Simulation summary

[LDA] orthorhombic NbSi [Pnma, orthorhombic]: D(E) averaged from about 0.2 eV below to about 0.2 eV above E_F = 0.550 states/eV per atom
[r²SCAN] rhombohedral LaPd2Sn [R-3m, rhombohedral]: D(E) averaged from about 0.2 eV below to about 0.2 eV above E_F = 0.664 states/eV per atom, mean Fermi velocity ⟨v_F⟩ = 5.047 10⁵ m/s, directionally averaged bare plasma frequency = 5.185 eV, ħω_p,ab = 5.769 eV, c-axis Drude plasma frequency = 3.754 eV, ρ × λ (directional average) = 11.75 10⁻¹⁶ Ω m²
[r²SCAN+rVV10] orthorhombic YZn3Ni2 [Cmmm, orthorhombic]: D(E) averaged from about 0.2 eV below to about 0.2 eV above E_F = 0.546 states/eV per atom
[GGA-PBEsol] tetragonal NbVAu2 [P4/mmm, tetragonal], biaxially strained by -1.5% in the (110) plane: D(E) averaged from about 0.2 eV below to about 0.2 eV above E_F = 1.089 states/eV per atom, mean Fermi velocity ⟨v_F⟩ = 3.427 10⁵ m/s, strain-induced change in total energy = 6.461 meV per atom, average in-plane normal stress (+ tensile, − compressive) = -4.063 GPa